First-principles data

cubic W [Im3̄m], random distribution of Cr on the W sublattice, 6.0 per 100 lattice sites
functional: PBEsol
closest Cr···Cr contact: 2.69 Å
minimum Cr–W nearest-neighbor distance: 2.63 Å
closest W···W contact: 2.64 Å